DFT results

rev-vdW-DF2 predicts that the band of the O-H stretch of hydrogen-bonded OH bonded to Ta (one mode per cell) at the reacting site after the step Ta-O-H* + HfCl4 → Ta-O-HfCl3* + HCl (earlier: TaCl5 binds at O-H and loses Cl as HCl, then H2O replaces the grafted group's Cl with OH, releasing HCl (four times)) on α-cristobalite SiO2(101) surface with 4.9 single silanol groups per nm² (computational cell 1.6 nm² in area) (remark: such values missed their lab check in r2SCAN+rVV10; the product may have lower forms) has a harmonic wavenumber of 3297 cm-1.